Within ωB97M-V//r²SCAN+rVV10 with a CCSD(T) cluster correction, the etch step (*Si)2(*SiH)SiH + MeOH(g) → (*Si)2(*SiH)Si(OCH3) + H2(g) (MeOH replacing H) on H-terminated Si(100)-(2×1), one H per dimer atom (1.18 nm² cell) (remark: not checked against measurements) is found to have an initial-state adsorption energy E_ads (negative values indicate binding) of -0.33 eV, a reaction energy ΔE = E(separated products) − E(separated reactants) of -0.74 eV, a reaction energy from the separated reactants to the adsorbed products, before desorption of -0.81 eV and a desorption energy (E_des) of the gas-phase product of 0.07 eV.